Simulation summary

[RPBE ΔSCF on r2SCAN+rVV10 geometries] pristine ruthenium (0001) substrate, surface Ru atom (bonded to H and 9 Ru; level with the adsorbate-free surface's top heavy atom; one of 6 alike) beside reacted AsH3 (split into As (on Ru) and 3 × H (on Ru)), coverage 0.99 per nm² (remark: its lab check passed, but had no case like this; other products may be lower): Ru 3d5/2 core-electron binding energy (CEBE) from EF on a scale anchored to one measured line = 279.70 eV, Ru 3d5/2 core-level shift with respect to the substrate line = -0.29 eV
[RPBE ΔSCF on r2SCAN+rVV10 geometries] bare RuAl(110), Ru atom (in C8H10O2Ru; bonded to 6 C, and to 2 Al of the surface) of reacted tricarbonyl(2,3-dimethylbutadiene)ruthenium (split into C8H10O2Ru (on Al and Ru) and CO (on Ru)), coverage 1.00 per nm² (remark: its lab check passed, but had no case like this; its calibration, in a metal, may not carry over; other products may be lower; less sure for a transition metal in a compound): Ru 3d5/2 core-electron binding energy (CEBE) from EF on a scale anchored to one measured line = 279.78 eV
[HSE06 ΔSCF on r2SCAN+rVV10 geometries] β-Si3N4(0001) with 6.0 NH2 and 6.0 NH per nm², Ru atom (in C8H10O2Ru; bonded to 6 C, and to N of the surface) of the adsorbed product of the step Ru(dmbd)(CO)3 → Ru(dmbd)(CO)2* + CO (dmbd = 2,3-dimethylbutadiene), coverage 0.67 per nm² (remark: its lab check passed, but had no case like this; its calibration, in a metal, may not carry over; the product may have lower forms; less sure for a transition metal in a compound): binding energy Eb of the ruthenium 3d5/2 level with respect to the vacuum level of the surface without adsorbates (calibrated to one measured line) = 284.90 eV